Calculated properties

| Crystal | Symmetry | Functional | Result | experimental value |
|---|---|---|---|---|
| CsTlF3 | C2/m, monoclinic | DFT-HSE06 | calculated least direct gap 3.96 eV | - |
| Zr2Ta2B15 | P-6m2, hexagonal | DFT-r2SCAN | volume 9 Å³ per atom | - |
| Ti2SiO6 | I4/mmm | DFT-PBE | magnetic moment 0.0 μB per atom | - |
| Cs2K3Cu7P4 | P-3m1, trigonal | DFT-r2SCAN | magnetic moment 0.0 μB per atom | - |
| CuNiF4 | P2_1/c, monoclinic | DFT-r2SCAN | density 5.35 g/cm³; energy above competing phases 51 meV/atom; cohesive energy 4.00 eV/atom | - |
| Th3Sc | Pm-3m, cubic | DFT-r2SCAN | bulk modulus 54 GPa | - |
| LiGd2AsS2 | Immm, orthorhombic | DFT-r2SCAN | largest atomic moment 6.98 μB; magnetisation 0.00 T; lead of parallel spins over the best other order -7 meV per magnetic atom | - |
| BiFeO3 | P31c, trigonal | r2SCAN+U | largest atomic moment 3.93 μB; magnetisation 0.00 T; lead of parallel spins over the best other order -137 meV per magnetic atom | BiFeO3 (R3c): saturation magnetisation = 0.01488 T (film, 298 K, weak ferromagnetism, maximum field 2387 kA/m); BiFeO3 (perovskite, R3c): ordered moment = 3.7 μB (for Fe, neutron diffraction) |
| ScPdCuSi2 | I-4m2, tetragonal | DFT-r2SCAN | density 5.90 g/cm³; energy above competing phases -8 meV/atom; cohesive energy 4.97 eV/atom; states at Fermi level 0.31 per eV per atom | - |
| Fe2OBr | P4/mmm, tetragonal | r2SCAN+rVV10 | volume 16 Å³ per atom | - |
| vacancy-ordered double perovskite Rb2TeBr6 | Fm-3m | DFT-PBE | formation energy -1.1 eV per atom | - |
| TiFeSi | Pnma, orthorhombic | DFT-r2SCAN | largest atomic moment 0.84 μB; magnetisation 0.00 T; size of the spin polarisation at Fermi level 0.0 %; lead of parallel spins over the best other order -6 meV per magnetic atom | - |